First-principles data

monoclinic CmP5 in P21/m; r2SCAN shifted to the HSE06 gap; calculated E_onset − Eg 0.67 eV; absorption threshold for vertical transitions at α = 10 μm⁻¹ 2.02 eV; direct absorption coefficient at 589 nm 12 per μm; ideal solar cell efficiency η (thickness L = 0.5 μm, direct absorption) 14.7 %
hexagonal Dy3CuGeSe7 in P63; r2SCAN shifted to the HSE06 gap (remark: 4f levels left out); calculated E_onset − Eg 0.32 eV; absorption threshold for vertical transitions at α = 10 μm⁻¹ 2.98 eV; direct absorption coefficient at 589 nm 0.015 per μm; ideal solar cell efficiency η (thickness L = 0.5 μm, direct absorption) 13.4 %
triclinic C8H8O2S2 in P-1; r2SCAN+rVV10 shifted to the HSE06 gap; calculated E_onset − Eg 0.08 eV; absorption threshold for vertical transitions at α = 10 μm⁻¹ 2.32 eV; direct absorption coefficient at 589 nm 6.4 per μm; ideal solar cell efficiency η (thickness L = 0.5 μm, direct absorption) 22.2 %
triclinic VNICl3 in P-1; r2SCAN+U+rVV10 shifted to the HSE06 gap; calculated E_onset − Eg 0.06 eV; absorption threshold for vertical transitions at α = 10 μm⁻¹ 2.65 eV; direct absorption coefficient at 589 nm 0.00 per μm; ideal solar cell efficiency η (thickness L = 0.5 μm, direct absorption) 11.9 %
orthorhombic InAt in Cmcm; r2SCAN+rVV10 shifted to the HSE06 gap; calculated E_onset − Eg 0.15 eV; absorption threshold for vertical transitions at α = 10 μm⁻¹ 2.01 eV; direct absorption coefficient at 589 nm 14 per μm; ideal solar cell efficiency η (thickness L = 0.5 μm, direct absorption) 26.3 %
orthorhombic Tl4I3F in Immm; r2SCAN+rVV10 shifted to the HSE06 gap; calculated E_onset − Eg 0.21 eV; absorption threshold for vertical transitions at α = 10 μm⁻¹ 3.43 eV; direct absorption coefficient at 589 nm 0.00 per μm; ideal solar cell efficiency η (thickness L = 0.5 μm, direct absorption) 13.3 %
triclinic C19H16F4O in P-1; r2SCAN+rVV10 shifted to the HSE06 gap; calculated E_onset − Eg 0.10 eV; absorption threshold for vertical transitions at α = 10 μm⁻¹ 3.57 eV; direct absorption coefficient at 589 nm 0.00 per μm; ideal solar cell efficiency η (thickness L = 0.5 μm, direct absorption) 1.0 %
tetragonal ordered Fr2Te0.5Se0.5 in P4/mmm; r2SCAN+rVV10 shifted to the HSE06 gap; calculated E_onset − Eg 0.59 eV; absorption threshold for vertical transitions at α = 10 μm⁻¹ 3.27 eV; direct absorption coefficient at 589 nm 0.00 per μm; ideal solar cell efficiency η (thickness L = 0.5 μm, direct absorption) 7.0 %
orthorhombic BaAg2SiTe2Se2 in Fmm2; r2SCAN+rVV10 shifted to the HSE06 gap; calculated E_onset − Eg 0.99 eV; absorption threshold for vertical transitions at α = 10 μm⁻¹ 2.80 eV; direct absorption coefficient at 589 nm 0.47 per μm; ideal solar cell efficiency η (thickness L = 0.5 μm, direct absorption) 10.6 %
monoclinic Na2Tl3PuO6 in C2/m; r2SCAN shifted to the HSE06 gap; calculated E_onset − Eg 0.46 eV; absorption threshold for vertical transitions at α = 10 μm⁻¹ 2.76 eV; direct absorption coefficient at 589 nm 0.099 per μm; ideal solar cell efficiency η (thickness L = 0.5 μm, direct absorption) 12.9 %
orthorhombic Ba2ZnBi2 in Ibam; r2SCAN+rVV10 shifted to the HSE06 gap; calculated E_onset − Eg 0.39 eV; absorption threshold for vertical transitions at α = 10 μm⁻¹ 1.60 eV; direct absorption coefficient at 589 nm 31 per μm; ideal solar cell efficiency η (thickness L = 0.5 μm, direct absorption) 12.8 %
rhombohedral Sr2Pt3O8 in R-3m; r2SCAN shifted to the HSE06 gap; calculated E_onset − Eg 0.69 eV; absorption threshold for vertical transitions at α = 10 μm⁻¹ 3.92 eV; direct absorption coefficient at 589 nm 0.00 per μm; ideal solar cell efficiency η (thickness L = 0.5 μm, direct absorption) 5.7 %
CuNi2AsO6 in R3; r2SCAN+U shifted to the HSE06 gap; calculated E_onset − Eg 0.03 eV; absorption threshold for vertical transitions at α = 10 μm⁻¹ 1.38 eV; direct absorption coefficient at 589 nm 35 per μm; ideal solar cell efficiency η (thickness L = 0.5 μm, direct absorption) 32.6 %
SrPb2SnBr8 in P2/m; r2SCAN shifted to the HSE06 gap+SOC; calculated E_onset − Eg 0.31 eV; absorption threshold for vertical transitions at α = 10 μm⁻¹ 3.23 eV; direct absorption coefficient at 589 nm 0.00 per μm; ideal solar cell efficiency η (thickness L = 0.5 μm, direct absorption) 6.1 %
orthorhombic ordered Mg0.5Zn0.5Te in Pmn21; r2SCAN+rVV10 shifted to the HSE06 gap; calculated E_onset − Eg 0.05 eV; absorption threshold for vertical transitions at α = 10 μm⁻¹ 3.43 eV; direct absorption coefficient at 589 nm 0.00 per μm; ideal solar cell efficiency η (thickness L = 0.5 μm, direct absorption) 7.6 %
ZnMoF6 in P-31c; r2SCAN+U shifted to the HSE06 gap; calculated E_onset − Eg 2.24 eV; absorption threshold for vertical transitions at α = 10 μm⁻¹ 5.45 eV; direct absorption coefficient at 589 nm 0.00 per μm; ideal solar cell efficiency η (thickness L = 0.5 μm, direct absorption) 0.5 %